Simulation summary

Calculations on the (211) surface of La2MgBi (Fm-3m) with r²SCAN yield a specific surface energy of 0.64 J/m2.
With r²SCAN, we obtain for the kesterite Ag₂FeSnS₄ (102) surface (remark: may be polar) a specific surface energy of 0.47 J/m2.
With r²SCAN, we obtain for the NaCl-type tin selenide (110) surface (remark: perhaps lowered by a distortion) a specific surface energy of 0.17 J/m2.
Calculations on the CsRbKSb (100) surface (F4̄3m) with r²SCAN+rVV10 yield a specific surface energy of 0.39 J/m2.
With r²SCAN+rVV10, we obtain for the W₄SiTe₈ (411) surface (F4̄3m) a specific surface energy of 0.64 J/m2.
Calculations on the (021) surface of HfTiO (Cmmm) with r²SCAN yield a specific surface energy of 1.69 J/m2.
Calculations on the (111) surface of Cs2NaFeF6 (Fm-3m) with r²SCAN yield a specific surface energy of 0.39 J/m2.
With r²SCAN, we obtain for the BaPTe₃ (001) surface (P2₁/c) a specific surface energy of 0.28 J/m2.
With r²SCAN, we obtain for the (111) surface of YSiF (P4/nmm) a specific surface energy of 0.71 J/m2.
Calculations on the trifluoramine oxide (101̄0) surface (R3m) with r²SCAN+rVV10 yield a specific surface energy of 0.07 J/m2.
Calculations on the Sc₂NbC₃ (001) surface (Immm) with r²SCAN yield a specific surface energy of 1.50 J/m2.
With r²SCAN, we obtain for the Nb₂MoSe (001) surface (P4mm) a specific surface energy of 0.08 J/m2.
Calculations on the potassium metaborate (011̄2) surface (R3̄c) with r²SCAN yield a specific surface energy of 0.32 J/m2.
Calculations on the Zr₆ON₂ (120) surface (Pnnm) with r²SCAN yield a specific surface energy of 1.82 J/m2.
With r²SCAN, we obtain for the scandium monosulfide (101̄1) surface (P6₃/mmc) a specific surface energy of 0.95 J/m2.
With r²SCAN, we obtain for the (101) surface of HfZrPt2Ge2 (P-4m2) a specific surface energy of 1.82 J/m2.